Simulation summary

1. tetragonal Al2Cu2Ag(101) slab (P4/mbm), 10.3 Å film: LDA (remark: doubtful: it includes the strain energy of another functional's geometry) surface energy γ 1.43 J m⁻²
2. orthorhombic Co3W(100) slab (Pmmn), 6.1 Å film: MACE-MPA-0 (machine-learned potential) surface energy γ 2.65 J m⁻²
3. tetragonal Al2Ag2La(100) slab (P4/nmm), 6.6 Å film: r2SCAN+D3(BJ)-ATM surface energy γ 1.36 J m⁻²
4. TaPt8 (I4/mmm), (001) surface, 5.9 Å film: r2SCAN surface energy γ 2.36 J m⁻²
5. Pb4SnS4Se (Cm), (010) surface, 4.2 Å film: PBEsol surface energy γ 0.25 J m⁻²
6. TiTcCoSn (F-43m), (110) surface, 8.7 Å film: MACE-MPA-0 (machine-learned potential) surface energy γ 1.86 J m⁻²
7. orthorhombic ZnBeTe2(010) slab (Pna21), 12.4 Å film: HSE06 surface energy γ 0.30 J m⁻²
8. rhombohedral Al2Ga2Rh3(0001) slab (R-3m), 6.7 Å film: PBEsol surface energy γ 1.34 J m⁻²